compound, symmetry, functional, remark, magnetization M [μ_B/atom]
LaC9, P-62m, r2SCAN+rVV10, -, 0.0
Ga4Zr3O12, C2/m, HSE, -, 0.0
Ir2AlSi, P4/mmm, r²SCAN, -, 0.0
Rh3PdIn4, Im-3m, r2SCAN+rVV10, the magnetic order is undecided, 0.0